First-principles data

Task: estimate the DFT (LDA) result for Al1 Mn1 Ru1 Zr1 (space group F$\bar{4}$3m) (+0.8% [001] uniaxial strain).
Answer: N(E) within ~0.2 eV of E$_{F}$ 1.089 states/eV per atom, avg. Fermi velocity v$_{F}$ 1.866 10⁵ m/s, spin polarization near the Fermi level -83.20 %, maximum spin magnetic moment on a single atom 1.707 μ_B, energy relative to the unstrained structure 0.535 meV/atom and uniaxial normal stress (compression negative) 1.514 GPa